With DFT-r2SCAN, we obtain for Ti₂Mo₅ (No. 166) a cell volume per atom of 15.6 Å3/atom. Calculations on MgIn3 (I4/mmm) with DFT-r2SCAN yield a minimum In–In interatomic distance of 3.22 angstrom and a NN Mg–In separation of 3.22 angstrom. Calculations on MnCm₆Si₂S₁₄ (No. 143) with DFT-r2SCAN yield a cell volume per atom of 21.7 Å3/atom. Calculations on Ti₆Fe₅Ni (No. 65) with DFT-r2SCAN yield a cell volume per atom of 13.2 Å3/atom.